CuAg3N4C4O4 (space group P-1) was studied in DFT-LDA (remark: doubtful: it includes the strain energy of another functional's geometry), where its energy of mixing from AgNCO and CuNCO in the Cmcm structure equals -0.157 meV/atom.